First-principles data

Task: estimate the optPBE-vdW result for HfRuNiZn (Pmmm).
Answer: formation energy -0.46 eV per atom

Task: estimate the LAK result for silver cadmium oxide (Ag2CdO4) (I4_1/a) (remark: doubtful).
Answer: hole mass (harmonic mean over directions) 2.107 m_e